Calculated properties

LiGdO2 (Pnma, #62) / HSE06, on the structure from r²SCAN+U / electronic permittivity 3.52
Ga2Se3 (I41md) / r²SCANh / electronic permittivity 5.25 / lowest optical vibration at Γ 50 cm⁻¹ / highest vibration at Γ, with the longitudinal shift 317 cm⁻¹; vs measured: Ga2Se3 (phase not stated): electronic permittivity 8.9